Al in place of one Si atom in the top plane of the Mo/Si-terminated tetragonal MoSi2(110) surface
functional: BEEF-vdW on rescaled rev-vdW-DF2 geometries
remark: the same calculation in rev-vdW-DF2 missed its lab check on pure metals
substitutional energy of Al at the Si site (μ_Al and μ_Si from the pure solids): -0.26 eV
energy change on moving the impurity to this site from an equivalent site 4.5 Å below the surface: -0.43 eV